LaAgAl6 [No. 123], in the SrAgAl6 lattice
functional: PBEsol
resistivity from phonons at 300 K (in the basal plane): 30.68 μΩ cm
resistivity from phonons at 300 K (along c): 53.25 μΩ cm
electron-phonon coupling constant λ: 0.426
electrons' mean free path at 300 K: 7.048 nm

TaMoN2 [No. 31]
functional: r²SCAN
volume: 12.4 Å³/atom

Cd6HgTe7 [No. 160]
functional: r²SCAN
hole mass (harmonic mean over directions): 0.188 m_e

Al4P3As [No. 38]
functional: optPBE-vdW
bulk modulus: 78 GPa